{"formula": "Hf2InN", "sg": "R-3m", "case": "C substituting for N, 1 in 7", "xc": "HSE06", "remark": "doubtful: it includes the strain energy of another functional's geometry", "substitution energy [eV]": 0.8}
{"formula": "YPt2Ge", "sg": "Pnma", "case": "Al substituting for Ge, 1 in 8", "xc": "PBEsol", "substitution energy [eV]": -0.5}